Computed values

AlGaAsSb (P3m1), under 2 GPa | TPSSh | calculated lowest direct band-gap energy E_dir 1.028 eV